Calculated properties

Within transition-state theory on r2SCAN+rVV10, the reaction MoCl5 → MoCl4* + Cl* at a full inhibitor layer of p-toluidine (bound by toluidine → C7H8N* + ½ H2; 5.6 per nm²), less one molecule per cell, on clean TiN(100) surface (1.78 nm² periodic slab, gas held at 10 Pa) (remark: not checked against measurements; each molecule is taken to wait as the bound ion; from a constrained structure, not a true saddle; the adsorbed precursor is ionized, so this holds only at about one per cell; the top may be a constrained point on the way into the layer; with estimated vibrations) is found to have a log10 of the pre-exponential factor for the reaction from the adsorbed state in s⁻¹ at 400 °C of 11.2 and a log10(k/s⁻¹) from the adsorbed state at 400 °C of -6.1.
The reaction O-[C3H9Si]* + Y(MeCp)3 → O-Y(MeCp)2* + [C3H9Si]MeCp (Y(MeCp)3 = tris(methylcyclopentadienyl)yttrium) at a full inhibitor layer of (dimethylamino)trimethylsilane (bound by SiMe3(NMe2) + H* → SiC3H9* + C2H7N; 2.5 per nm²), less one molecule per cell, on a-HfO2 (6.7 OH/nm²) (1.19 nm² periodic slab, gas held at 10 Pa) was studied in transition-state theory on r2SCAN+rVV10 (remark: not checked against measurements; a higher saddle may lie on the way; a spectator ligand has slipped on or left its metal; one patch of a glass that a learned potential made; with estimated vibrations), where its log10 of the pre-exponential factor for the reaction from the adsorbed state in s⁻¹ at 250 °C equals 10.7 and its log10(k/s⁻¹) from the adsorbed state at 250 °C equals -23.2.
Within transition-state theory on r2SCAN+rVV10, the reaction [C4H9S]* + Hf(MeCp)2Me(OMe) → Me* + [C4H9S]Hf(MeCp)2(OMe) (Hf(MeCp)2Me(OMe) = methoxo(methyl)bis(methylcyclopentadienyl)hafnium) at a full inhibitor layer of butanethiol (bound by BuSH → C4H9S* + ½ H2; 6.1 per nm²), less one molecule per cell, on bare tungsten(110) (1.48 nm² periodic slab, gas held at 10 Pa) (remark: not checked against measurements; from a constrained structure, not a true saddle; the reference layer relaxed to a lower form; with estimated vibrations) is found to have a log10 of the pre-exponential factor for the reaction from the adsorbed state in s⁻¹ at 250 °C of 9.7 and a log10(k/s⁻¹) from the adsorbed state at 250 °C of -37.6.
Within transition-state theory on r2SCAN+rVV10, the reaction [C9H15N2]* + HfCl4 → Cl* + [C9H15N2]HfCl3* at a full inhibitor layer of 1,3-diisopropylimidazol-2-ylidene (bound by IiPr → C9H15N2* + ½ H2; 1.9 per nm²) on bare Ru(0001) (1.57 nm² cell, gas at 10 Pa) (remark: not checked against measurements; with estimated vibrations) is found to have a log10 of the pre-exponential factor for the reaction from the adsorbed state in s⁻¹ at 250 °C of 12.0 and a log10(k/s⁻¹) from the adsorbed state at 250 °C of -5.8.
The reaction Ru(tmm)(CO)3 → Ru(tmm)(CO)2* + CO* (Ru(tmm)(CO)3 = tricarbonyl(trimethylenemethane)ruthenium) at a full inhibitor layer of iodoethane (bound by EtI → C2H5* + I*; 2.7 per nm²) on bare Cu(111) (1.48 nm² cell, gas at 10 Pa) was studied in transition-state theory on r2SCAN+rVV10 (remark: not checked against measurements; from a constrained structure, not a true saddle; with estimated vibrations), where its log10 of the pre-exponential factor for the reaction from the adsorbed state in s⁻¹ at 250 °C equals 12.6, its log10(k/s⁻¹) from the adsorbed state at 250 °C equals 0.5, its common logarithm of the rate coefficient for the reverse process (per second) at 250 °C equals 3.9 and its log10 of forward reaction events per site per second at 250 °C, disregarding the reverse reaction equals -9.5.
Within transition-state theory on r2SCAN+rVV10, the reaction O-[C3H9Si]* + NiCp2 → O-Ni(C5H5)* + [C3H9Si]C5H5 (NiCp2 = bis(cyclopentadienyl)nickel) at a full inhibitor layer of (dimethylamino)trimethylsilane (bound by SiMe3(NMe2) + H* → SiC3H9* + C2H7N; 2.8 per nm²) on a-SiO2 (4.1 OH/nm²) (1.45 nm² periodic slab, gas held at 10 Pa) (remark: not checked against measurements; one patch of a glass that a learned potential made; the slab has a lower form; with estimated vibrations) is found to have a log10 of the pre-exponential factor for the reaction from the adsorbed state in s⁻¹ at 250 °C of 12.3 and a log10(k/s⁻¹) from the adsorbed state at 250 °C of -18.6.